When a two-dimensional crystal of SnS₂ is calculated with r2SCAN, the hole mass (harmonic mean over directions) is 0.470 m_e.
We ran optB88-vdW on Na₃Ba₃Sb₂Bi (space group P6̄2m) and found that its mean electron mass is 0.12 electron masses.
We ran r2SCAN on Pb₂Zn₂SeTe₃ (space group P3m1) and found that its theoretical smallest direct gap is 1.534 eV.
We ran AM05 on La₃Li₂Sn₂ (space group Immm) (-1.2% biaxial strain in the (001) plane) and found that its theoretical band gap is 0.00 eV.